First-principles data

Cu4NbTi(110) (Amm2), t_film = 7.7 Å by DFT-r2SCAN -> density of states N(E) averaged over approximately EF ± 0.2 eV 0.674 states/eV per atom
Ni4Fe3 (C2/m) by DFT-PBE -> density of states N(E) averaged over approximately EF ± 0.2 eV 0.957 states/eV per atom, DOS spin polarization near EF -65.17 %, max. atomic spin moment ms 2.675 Bohr magnetons
TiTaO4 (Cmmm) by DFT-PBE -> density of states N(E) averaged over approximately EF ± 0.2 eV 0.528 states/eV per atom, DOS spin polarization near EF 56.79 %, max. atomic spin moment ms 0.496 Bohr magnetons
antifluorite Ir2P(111), t_film = 9.7 Å by DFT (LDA) -> density of states N(E) averaged over approximately EF ± 0.2 eV 0.351 states/eV per atom
PbSiGe2(11-20) (R3m), t_film = 8.3 Å by DFT-PBE (remark: doubtful) -> density of states N(E) averaged over approximately EF ± 0.2 eV 0.223 states/eV per atom
NiCoGeSi(100) (P21), t_film = 9.0 Å by revPBE -> density of states N(E) averaged over approximately EF ± 0.2 eV 0.528 states/eV per atom
SrIn3(0001) (P63/mmc), t_film = 5.0 Å by DFT-PBE (remark: doubtful) -> density of states N(E) averaged over approximately EF ± 0.2 eV 0.652 states/eV per atom
ZrHf2CN2 (I4mm) by DFT-r2SCAN -> density of states N(E) averaged over approximately EF ± 0.2 eV 0.238 states/eV per atom
Au(111) (Fm-3m), t_film = 21.2 Å by WC -> density of states N(E) averaged over approximately EF ± 0.2 eV 0.300 states/eV per atom
ordered Zr0.5Ti0.5Si2(110) (F222), t_film = 8.6 Å by DFT-PBE -> density of states N(E) averaged over approximately EF ± 0.2 eV 0.631 states/eV per atom
Si3CGe2(11-20) (P3m1), t_film = 7.3 Å by DFT-PBE -> density of states N(E) averaged over approximately EF ± 0.2 eV 0.229 states/eV per atom
HfZrCN (R3m), (11-20) surface, 4.9 Å film by DFT-PBE (remark: doubtful) -> density of states N(E) averaged over approximately EF ± 0.2 eV 0.442 states/eV per atom
CoCu3 (Cmcm) by DFT-r2SCAN -> density of states N(E) averaged over approximately EF ± 0.2 eV 0.635 states/eV per atom, DOS spin polarization near EF -54.90 %, max. atomic spin moment ms 1.869 Bohr magnetons
TiSTe (P3m1), two-dimensional (2D) nanosheet, 3 monolayers by r2SCAN+D3(BJ) -> density of states N(E) averaged over approximately EF ± 0.2 eV 0.306 states/eV per atom
LuMg, (11-20)-oriented slab, thickness ~10 Å, Y replacing the outermost Lu atoms by DFT-PBEsol -> density of states N(E) averaged over approximately EF ± 0.2 eV 1.468 states/eV per atom
TaSiC2 (P3m1) by DFT-PBE -> density of states N(E) averaged over approximately EF ± 0.2 eV 0.482 states/eV per atom, mean magnitude of the group velocity on the Fermi surface 3.345 10⁵ m/s
hcp Cd(10-11), t_film = 9.5 Å by DFT-PBE (remark: doubtful: the cells may differ in a second way, such as a distortion that only some of them made, so their differences needn't come from the stated change) -> density of states N(E) averaged over approximately EF ± 0.2 eV 0.279 states/eV per atom
Ti3Se4 (P63/m), (0001) surface, 8.9 Å film by DFT-PBEsol -> density of states N(E) averaged over approximately EF ± 0.2 eV 0.850 states/eV per atom
NiCoHfSi2 (I-4m2) by DFT-PBEsol -> density of states N(E) averaged over approximately EF ± 0.2 eV 0.705 states/eV per atom, DOS spin polarization near EF 5.27 %, max. atomic spin moment ms 0.253 Bohr magnetons
Rh3W(0001) (P63/mmc), t_film = 8.8 Å by WC -> density of states N(E) averaged over approximately EF ± 0.2 eV 1.152 states/eV per atom
NiAg, (110) film, about 8 Å thick, with Cu for the outermost Ag by vdW-DF2 -> density of states N(E) averaged over approximately EF ± 0.2 eV 1.488 states/eV per atom, DOS spin polarization near EF -74.54 %, max. atomic spin moment ms 0.533 Bohr magnetons
AlRe2Y2Sb (Amm2) by DFT-r2SCAN -> density of states N(E) averaged over approximately EF ± 0.2 eV 0.628 states/eV per atom
L10 PtNi(110) (P4/mmm), t_film = 7.6 Å by WC -> density of states N(E) averaged over approximately EF ± 0.2 eV 1.607 states/eV per atom, DOS spin polarization near EF -49.97 %, max. atomic spin moment ms 0.788 Bohr magnetons
TaCrSe4 (Pmn21), two-dimensional (2D) nanosheet, 1L nanosheet by rev-vdW-DF2 -> density of states N(E) averaged over approximately EF ± 0.2 eV 0.372 states/eV per atom, DOS spin polarization near EF 12.42 %, max. atomic spin moment ms 2.573 Bohr magnetons